Computed values

r2SCAN ΔSCF on r2SCAN+rVV10 geometries gives a surface Ti atom (bonded to 7 Si, and to O of the adsorbate; level with the adsorbate-free surface's top heavy atom; one of 2 alike) beside reacted H2O2 (split into OH (on Ti) and OH (on Si and Ti)) on bare C54-phase TiSi₂(001) (adsorbed at an areal density of 0.64/nm²) (remark: its lab check passed, but had no case like this; the thin slab distorts; the surface is metastable, as it has a lower form; its calibration, in a metal, may not carry over; other products may be lower) a core-level Ti 2p3/2 binding energy (from the Fermi level, calibrated to one measured line) of 454.05 eV.
r2SCAN ΔSCF on r2SCAN+rVV10 geometries predicts that a surface Ti atom (bonded to 2 O and 3 N, and to O of the adsorbate; 1.1 Å below the adsorbate-free surface's top heavy atom; one of 3 alike) beside reacted butanal (turned into C4H9O2 (with OH from the slab, on Ti)) on (111)-oriented TiN with O on every N site of the next growth layer and H attached to one of every three such O atoms (adsorbed at an areal density of 1.08/nm²) (remark: its lab check passed, but had no case like this; an idealized termination; its calibration, in a metal, may not carry over; other products may be lower) has a core-level Ti 2p3/2 binding energy (from the Fermi level, calibrated to one measured line) of 454.99 eV.